* C1 Cr1 Hf1 in P3m1, trigonal: r²SCAN wavenumber of the lowest-lying optical phonon at the Brillouin zone centre (negative if imaginary) 182.7 cm⁻¹